DFT results

Calculations on triangular 10-atom Ru islands on the (0001) surface of Ru (space group P63/mmc) (unreconstructed, one layer high on the crystal's own sites, 6×6 cell, one bounded by A steps (square microfacets) and one by B steps (triangular microfacets)) with r2SCAN+rVV10 on rescaled PBEsol geometries (remark: not checked against measurements; includes the corners and the periodic images) yield an energy of the A-step island relative to the B-step island of 1395 meV and an energy of the A-step island relative to the B-step island, per interatomic spacing along the perimeter of 104 meV.